DFT results

crystal  case  functional  remark  result
Au(111)/w-Zn0.67Mg0.33O(0001)/Au(111) capacitor in short circuit  MFM stack with abrupt interfaces, single-domain FE of 8 cation layers, lower-fraction cation in ordered zigzag chains, FCC gold strained to the FE lattice  PBEsol with a finer k-mesh on r2SCAN+rVV10 geometries  the same calculation in r2SCAN+rVV10 missed its lab check; an electrode reconstructed; a band edge may be pinned at the Fermi level; includes any change in the interface's bonding  ΔφBn on switching P from pointing toward the electrode to pointing away from it 0.48 eV
a shorted capacitor of polar (Pca21) Hf0.5Zr0.5O2 (001) on Ti-ended TiN(111) and under Ta(110)  8 cation planes thick, ordered alloy, rock-salt TiN and bcc Ta strained to fit the film, abrupt single-domain model, polarization counted from cubic fluorite, at the top electrode  PBEsol with a finer k-mesh on r2SCAN+rVV10 geometries  the same calculation in r2SCAN+rVV10 missed its lab check; includes any change in the interface's bonding  ΔφBn on switching P from pointing toward the electrode to pointing away from it -0.58 eV
RuO2/o-Hf0.5Zr0.5O2/RuO2 stack in short circuit ((001)-oriented Pca2_1 film, O-terminated (100) electrodes)  8 cation planes thick, ordered alloy, rutile RuO2 strained to fit the film, abrupt single-domain model, polarization counted from cubic fluorite, with 1/2 O added and 1/2 H added for each outermost cation at its top interface, at the top electrode  LDA on r2SCAN+rVV10 geometries  the same calculation in r2SCAN+rVV10 missed its lab check; sensitive to spin; includes any change in the interface's bonding  ΔφBn on switching P from pointing toward the electrode to pointing away from it -0.01 eV
TiN/o-Hf0.5Zr0.5O2/TiN stack in short circuit ((001)-oriented Pca2_1 film, Ti-terminated (111) electrodes)  8 cation planes thick, ordered alloy, rock-salt TiN strained to fit the film, abrupt single-domain model, polarization counted from cubic fluorite, with Ru in place of the metal of the electrode's first plane at its top interface, at the bottom electrode  LDA on r2SCAN+rVV10 geometries  the same calculation in r2SCAN+rVV10 missed its lab check; includes any change in the interface's bonding  ΔφBn on switching P from pointing toward the electrode to pointing away from it 0.64 eV
zero-bias MIM junction of FE Hf0.5Zr0.5O2(001) (Pca2_1) with W(110) on both sides  8 cation planes thick, ordered alloy, bcc W strained to fit the film, abrupt single-domain model, polarization counted from cubic fluorite, with 1/2 N added for each outermost cation at its top interface, at the top electrode  PBEsol with a finer k-mesh on r2SCAN+rVV10 geometries  the same calculation in r2SCAN+rVV10 missed its lab check; includes any change in the interface's bonding  ΔφBn on switching P from pointing toward the electrode to pointing away from it -0.23 eV
zero-bias MIM junction of FE HfO2(001) (Pca2_1) with Mo(110) on both sides  8 cation planes thick, bcc Mo strained to fit the film, abrupt single-domain model, polarization counted from cubic fluorite, with 1/2 O added and 1/2 H added for each outermost cation at its top interface, at the top electrode  LDA on r2SCAN+rVV10 geometries  the same calculation in r2SCAN+rVV10 missed its lab check; includes any change in the interface's bonding  ΔφBn on switching P from pointing toward the electrode to pointing away from it 0.14 eV
a shorted capacitor of polar (Pca21) Hf0.5Zr0.5O2 (111) between Re(0001) electrodes  6 cation planes thick, ordered alloy, hcp Re strained to fit the film, abrupt single-domain model, polarization counted from cubic fluorite  PBEsol with a finer k-mesh on r2SCAN+rVV10 geometries  the same calculation in r2SCAN+rVV10 missed its lab check; includes any change in the interface's bonding  ΔφBn on switching P from pointing toward the electrode to pointing away from it -0.13 eV
zero-bias MIM junction of FE Hf0.5Zr0.5O2(001) (Pca2_1) with Mo(110) on both sides  8 cation planes thick, ordered alloy, bcc Mo strained to fit the film, abrupt single-domain model, polarization counted from cubic fluorite, with 1/2 O removed for each outermost cation at its top interface, at the top electrode  r2SCAN+rVV10  this method missed its lab check; includes any change in the interface's bonding  ΔφBn on switching P from pointing toward the electrode to pointing away from it 0.39 eV; eff. screening length 0.033 Å
zero-bias MIM junction of FE ZrO2(001) (Pca2_1) with W(110) on both sides  8 cation planes thick, bcc W strained to fit the film, abrupt single-domain model, polarization counted from cubic fluorite, with 1/2 O added for each outermost cation at its top interface, at the bottom electrode  RPBE on r2SCAN+rVV10 geometries  the same calculation in r2SCAN+rVV10 missed its lab check; includes any change in the interface's bonding  ΔφBn on switching P from pointing toward the electrode to pointing away from it -0.36 eV
zero-bias MIM junction of FE Hf0.5Zr0.5O2(001) (Pca2_1) with Au(110) on both sides  8 cation layers thick, ordered alloy, fcc Au strained to match the film, abrupt interfaces, single domain, polarization relative to cubic fluorite  TASK on r2SCAN+rVV10 geometries  the same calculation in r2SCAN+rVV10 missed its lab check; the electrode is strained by up to 6.0%; an electrode reconstructed; includes any change in the interface's bonding  ΔφBn on switching P from pointing toward the electrode to pointing away from it -0.07 eV
TiN/AlN/TiN stack in short circuit ((0001)-oriented wurtzite film, Ti-terminated (111) electrodes)  8 cation planes thick, rock-salt TiN strained to fit the film, abrupt single-domain model, with 2/3 N added for each outermost cation at its top interface, at the top electrode  LDA on r2SCAN+rVV10 geometries  the same calculation in r2SCAN+rVV10 missed its lab check; an electrode reconstructed; includes any change in the interface's bonding  ΔφBn on switching P from pointing toward the electrode to pointing away from it 0.11 eV
a shorted capacitor of tetragonal (P4mm) KNbO3 (001) between Ru-ended RuAl(001) electrodes  16 cation planes thick, ending in NbO2 below and KO above, CsCl-type RuAl strained to fit the film, abrupt single-domain model, at the bottom electrode  LDA on r2SCAN+rVV10 geometries  the same calculation in r2SCAN+rVV10 missed its lab check; the electrode is strained by up to 5.8%; sensitive to the k-mesh; carriers spilled into the film in r2SCAN+rVV10, so barriers and fields reflect a pinned band edge, not the interface; includes any change in the interface's bonding  ΔφBn on switching P from pointing toward the electrode to pointing away from it 0.71 eV
zero-bias MIM junction of FE Hf0.5Zr0.5O2(111) (Pca2_1) with Ru(0001) on both sides  6 cation planes thick, ordered alloy, hcp Ru strained to fit the film, abrupt single-domain model, polarization counted from cubic fluorite, with W in place of the metal of the electrode's first plane at its top interface, at the top electrode  LDA on r2SCAN+rVV10 geometries  the same calculation in r2SCAN+rVV10 missed its lab check; includes any change in the interface's bonding  ΔφBn on switching P from pointing toward the electrode to pointing away from it 0.25 eV
Ir(111)/Pca2_1-Hf0.5Zr0.5O2(111)/Ir(111) junction in short circuit  6 cation planes thick, ordered alloy, fcc Ir strained to fit the film, abrupt single-domain model, polarization counted from cubic fluorite, with 1/2 O added and 1/2 H added for each outermost cation at its top interface, at the bottom electrode  PBEsol with a finer k-mesh on r2SCAN+rVV10 geometries  the same calculation in r2SCAN+rVV10 missed its lab check; includes any change in the interface's bonding  ΔφBn on switching P from pointing toward the electrode to pointing away from it -0.09 eV
IrO2(110)/PbTiO3(001)/IrO2(110) capacitor (P4mm film, O-terminated electrodes) under short-circuit conditions  11 cation planes thick, ending in PbO, rutile IrO2 strained to fit the film, single domain  TASK on r2SCAN+rVV10 geometries  the same calculation in r2SCAN+rVV10 missed its lab check; an electrode reconstructed; an interface reacted; includes any change in the interface's bonding  ΔφBn on switching P from pointing toward the electrode to pointing away from it 0.53 eV
a shorted capacitor of wurtzite AlN (0001) between Pt(111) electrodes  8 cation planes thick, fcc Pt strained to fit the film, abrupt single-domain model, with 1 N added for each outermost cation at its top interface, at the bottom electrode  LDA on r2SCAN+rVV10 geometries  the same calculation in r2SCAN+rVV10 missed its lab check; an electrode reconstructed; includes any change in the interface's bonding  ΔφBn on switching P from pointing toward the electrode to pointing away from it -0.04 eV
a shorted capacitor of polar (Pca21) Hf0.5Zr0.5O2 (001) between RuAl(110) electrodes  8 cation planes thick, ordered alloy, CsCl-type RuAl strained to fit the film, abrupt single-domain model, polarization counted from cubic fluorite, with 1/2 N added for each outermost cation at its top interface, at the top electrode  RPBE on r2SCAN+rVV10 geometries  the same calculation in r2SCAN+rVV10 missed its lab check; includes any change in the interface's bonding  ΔφBn on switching P from pointing toward the electrode to pointing away from it 0.32 eV
W(110)/w-Al0.67Sc0.33N(0001)/W(110) capacitor in short circuit  8 cation planes thick, ordered alloy with zigzag chains of the rarer cation, bcc W strained to fit the film, abrupt single-domain model, with 1/3 N removed for each outermost cation at its top interface, at the bottom electrode  RPBE on r2SCAN+rVV10 geometries  the same calculation in r2SCAN+rVV10 missed its lab check; includes any change in the interface's bonding  ΔφBn on switching P from pointing toward the electrode to pointing away from it -0.47 eV
V(111)/w-AlN(0001)/V(111) capacitor in short circuit  MFM stack with abrupt interfaces, single-domain FE of 8 cation layers, BCC vanadium strained to the FE lattice  RPBE on r2SCAN+rVV10 geometries  the same calculation in r2SCAN+rVV10 missed its lab check; an electrode reconstructed; includes any change in the interface's bonding  ΔφBn on switching P from pointing toward the electrode to pointing away from it 0.26 eV
a shorted capacitor of polar (Pca21) HfO2 (001) between B-ended TiB2(0001) electrodes  8 cation planes thick, AlB2-type TiB2 strained to fit the film, abrupt single-domain model, polarization counted from cubic fluorite  RPBE on r2SCAN+rVV10 geometries  the same calculation in r2SCAN+rVV10 missed its lab check; includes any change in the interface's bonding  ΔφBn on switching P from pointing toward the electrode to pointing away from it -0.83 eV
Rh(111)/Pca2_1-Hf0.5Zr0.5O2(111)/Rh(111) junction in short circuit  10 cation layers thick, ordered alloy, fcc Rh strained to match the film, abrupt interfaces, single domain, polarization relative to cubic fluorite  TASK on r2SCAN+rVV10 geometries  the same calculation in r2SCAN+rVV10 missed its lab check; includes any change in the interface's bonding  ΔφBn on switching P from pointing toward the electrode to pointing away from it -0.11 eV
a shorted capacitor of polar (Pca21) HfO2 (001) between W(110) electrodes  8 cation planes thick, bcc W strained to fit the film, abrupt single-domain model, polarization counted from cubic fluorite, with 1/2 N added for each outermost cation at its top interface, at the bottom electrode  RPBE on r2SCAN+rVV10 geometries  the same calculation in r2SCAN+rVV10 missed its lab check; includes any change in the interface's bonding  ΔφBn on switching P from pointing toward the electrode to pointing away from it -0.54 eV
Mo(110)/w-Al0.67Sc0.33N(0001)/Mo(110) capacitor in short circuit  8 cation planes thick, ordered alloy with zigzag chains of the rarer cation, bcc Mo strained to fit the film, abrupt single-domain model, with Hf in place of all the outermost cations at its top interface, at the bottom electrode  r2SCAN+rVV10  this method missed its lab check; includes any change in the interface's bonding  ΔφBn on switching P from pointing toward the electrode to pointing away from it -0.54 eV; eff. screening length -0.022 Å
TiN/Al0.67Sc0.33N/TiN stack in short circuit ((0001)-oriented wurtzite film, Ti-terminated (111) electrodes)  8 cation planes thick, ordered alloy with zigzag chains of the rarer cation, rock-salt TiN strained to fit the film, abrupt single-domain model, with Ru in place of the metal of the electrode's first plane at its top interface, at the bottom electrode  LDA on r2SCAN+rVV10 geometries  the same calculation in r2SCAN+rVV10 missed its lab check; the electrode is strained by up to 5.6%; an electrode reconstructed; includes any change in the interface's bonding  ΔφBn on switching P from pointing toward the electrode to pointing away from it -0.85 eV